Simulation summary

Crystal; Symmetry; System; Method; Remark; Result
johachidolite CaAlB3O7; -; -; DFT (LDA); -; "calculated largest Eg near the Fermi energy 5.197 eV; calculated occupied-unoccupied gap 5.197 eV"
La2AuAl6Ge4; #166; -; PET-OMAD-S (machine-learned potential); without LO-TO splitting; top zone-centre optical mode 293 cm⁻¹
BaLa3In2; #26; Sn_{In} (10-fold site), 1 in 8; DFT (PBEsol); -; energy of substitution -0.77 eV
Ba2SrCl6; #189; S_{Cl} (12-fold site), 2.78% S; TASK; -; "net spin magnetization integrated over the cell 1 μB; largest local spin magnetic moment μ_spin 0.468 μB"
BaZnP; #12; (010) face, 12.5 Å film; HSEsol+SOC; doubtful: this k-mesh is coarse for a metal; electron affinity χ 2.43 eV
PtSbAs; P213; (001) surface, 15.6 Å film; DFT (LDA); doubtful: it includes the strain energy of another functional's geometry; surface energy 1.12 J/m^2
ordered Ba0.5Sr0.5Mg2; #216; Va_{Sr}^{0}, 24-atom cell, from the pure elements; DFT (PBEsol); doubtful; defect formation energy 1.68 eV
MnFeNi2; #47; -; DFT (r2SCAN); not the ground state; net magnetization 1.87 Bohr magnetons per atom